DFT results

Formula; Symmetry; Case; Method; Result
infinite-layer SrCuO2; P4/mmm; +1.5% uniaxial strain along [001]; PBEsol+SOC; "density of states within about 0.2 eV of the Fermi level 0.180 states/eV per atom; mean Fermi velocity 6.699 10⁵ m/s"
Np-Ni compound NpNi2; R-3m; +1.5% axial strain along [0001] at fixed cross-section; PET-OMat-S (machine-learned potential); "energy relative to the unstrained cell 5.688 meV/atom; uniaxial stress, positive in tension 2.418 GPa"
calcium hafnium nitride CaHfN2; P4/nmm; -; DFT-HSE06; "onset of strong absorption (10 per μm) 4.022 eV; reflectance at 589 nm 17.29 %; refractive index at 589 nm 2.424; extinction coefficient at 589 nm 0.000; refractive index at 193 nm 2.086; extinction coefficient at 193 nm 1.226"
strontium titanium oxide SrTi3O7; P21/m; -1% uniaxial deformation along [100]; MACE-MPA-0 (machine-learned potential); "energy relative to the unstrained cell 0.422 meV/atom; uniaxial stress, positive in tension -1.082 GPa"